{"formula": "Pd5Sn7", "sg": "I4mm", "case": "In substituting for Sn (site 2 of 3), 1 in 21", "xc": "PBEsol", "density of electronic states g(E) within roughly 0.4 eV on either side of the Fermi level [states/eV per atom]": 0.363}
{"formula": "tetragonal Hf5Si4", "sg": "P4_12_12, #92", "case": "Zr(Hf) defect (6-fold site), 1 in every 20 substituted", "xc": "r2SCAN", "density of electronic states g(E) within roughly 0.4 eV on either side of the Fermi level [states/eV per atom]": 0.478}